DFT results

Compound, Case, Method, Remark, "Relative free energy of the second transition structure (H transfer) at 25 °C, with the sum of the isolated reactants set to zero [kJ mol⁻¹]"
HF2⁻ attack on a Ge(OGeH3)2(OH)-OGeH3 cluster representing GeO2 with Ge–O bond rupture in aqueous medium, "3 further explicit waters, etchant at 1 mol/L, associative path", ωB97M-V/C-PCM//B3LYP-D4, this method missed its lab check; the vibrations don't confirm a saddle, 11.6